DFT results

Crystal  System  Functional  Result
aqueous [Ce(C2HO4)(H2O)7]²⁺ ion  capped square antiprismatic, doublet, ligand bound by 2 carboxyl O, protonated at carboxyl O; ligand, in any protonation state: oxalate  B3LYP-D4/C-PCM with 12 explicit outer waters  average bond distance between Ce and the carboxyl O of the ligand 2.694 angstrom; d_avg(Ce–OH₂) 2.604 angstrom; total number of HBs donated to the outer solvating waters 14; n_HB accepted from outer-shell waters 6
aqueous [Ce(C3H3O4)(OH)(H2O)6]²⁺ ion  square antiprismatic, singlet, ligand bound by 1 carboxyl O, protonated at carboxyl O; ligand, in any protonation state: malonate  B3LYP-D4/C-PCM with 12 explicit outer waters  average bond distance between Ce and the carboxyl O of the ligand 2.309 angstrom; d_avg(Ce–OH) 2.057 angstrom; d_avg(Ce–OH₂) 2.508 angstrom; total number of HBs donated to the outer solvating waters 10; n_HB accepted from outer-shell waters 1
aqueous [Ce(C4H4O6)(H2O)6]⁺  dodecahedral, doublet, ligand bound by 2 carboxyl O, protonated at alcohol O ×2; ligand, in any protonation state: L-tartrate  B3LYP-D4/C-PCM with 12 explicit outer waters  average bond distance between Ce and the carboxyl O of the ligand 2.544 angstrom; d_avg(Ce–OH₂) 2.603 angstrom; total number of HBs donated to the outer solvating waters 10; n_HB accepted from outer-shell waters 9